| crystal | system | theory | remark | result |
|---|---|---|---|---|
| polar orthorhombic (Pca21) Hf0.5Zr0.5O2 with Ti on 6.25% of the cation sites | clamped to the polar phase's (111) plane at -2% biaxial strain, in its own lowest orientation, one quasi-random Hf15Zr15Ti2O64 cell | HSE06 on r²SCAN+rVV10 geometries | not checked against measurements | calculated E_gap (counting any defect levels) 4.75 eV |
| Hf0.5Zr0.5O2 (polar orthorhombic Pca2₁) doped with Sc on 12.5% of the cation sublattice and charge-balanced by vacancies on 3.12% of O sites | fully relaxed at zero stress, one Hf14Zr14Sc4O62 special quasirandom structure, uniform switching path that exchanges the polar and spacer layers | HSE06 on r²SCAN+rVV10 geometries | - | calculated E_gap (at the transition state) 5.38 eV |
| Ga/Ta co-substituted Pca2₁ Hf0.5Zr0.5O2 (Ga on 6.25% of cation sites, Ta on 6.25% of cation sites) | fully relaxed at zero stress, one Hf14Zr14Ga2Ta2O64 special quasirandom structure, uniform switching path that exchanges the polar and spacer layers | HSE06 on r²SCAN+rVV10 geometries | another path to the same state is lower | calculated E_gap (at the transition state) 5.69 eV |
| wurtzite AlN with Lu on 4.17% of the cation sites | stress-free, one quasi-random Al46Lu2N48 cell, uniform polarization reversal through the layered hexagonal structure | HSE06 on r²SCAN+rVV10 geometries | - | calculated E_gap (at the transition state) 4.42 eV |
| P42/nmc tetragonal ZrO2 containing 6.25% silicon on the metal sites | epitaxial constraint: polar phase (001), biaxial strain +1%, orientation of lowest energy for this phase, 1 SQS, Zr30Si2O64 | HSE06 on r²SCAN+rVV10 geometries | not checked against measurements; the tetragonal cell is distorted, and is tetragonal only on average | calculated E_gap (counting any defect levels) 5.73 eV |
| α-PbO2-type TiO2 with 2 Ga for Ti and 1 Mo for Ti in 8 formula units | lowest arrangement found, stress-free, space group C2 | HSE06 on r²SCAN+rVV10 geometries | not checked against measurements; the α-PbO2-type cell's phonons weren't tested | calculated E_gap 3.59 eV |
| Ca/Ta co-substituted wurtzite AlN with cation-site fractions of 8.33% Ca and 4.17% Ta | stress-free, Al42Ca4Ta2N48 SQS supercell, one configuration | HSE06 on r²SCAN+rVV10 geometries | this method missed its lab check | calculated E_gap (counting any defect levels) 3.78 eV |
| Be-doped monoclinic HfO2 (P21/c) with Be on 6.25% of cation sites and charge-compensating vacancies on 3.12% of O sites | stress-free, Hf30Be2O62 SQS supercell, one configuration | r²SCAN+rVV10 | not checked against measurements | calculated E_gap (counting any defect levels) 4.31 eV |
| Er-doped wurtzite AlN with Er on 4.17% of cation sites | stress-free, Al46Er2N48 SQS supercell, one configuration | HSE06 | this method missed its lab check; 4f levels left out | calculated E_gap (counting any defect levels) 5.42 eV |
| polar orthorhombic (Pca21) ZrO2 | (111) film at +3% biaxial strain | r²SCAN+rVV10 | not checked against measurements | calculated E_gap 4.38 eV |
| zinc-blende-type Al0.83Sc0.17N alloyed with Y at a cation fraction of 4.17% | stress-free, Al38Sc8Y2N48 SQS supercell, one configuration | HSE06 on r²SCAN+rVV10 geometries | this method missed its lab check | calculated E_gap (counting any defect levels) 3.98 eV |
| layered hexagonal (held flat) Zn0.67Mg0.33O with uncompensated vacancies on 2.08% of the O sites | stress-free, one quasi-random Zn32Mg16O47 cell | PBEsol | the same calculation in HSE06 missed its lab check | calculated E_gap (counting any defect levels) 1.25 eV |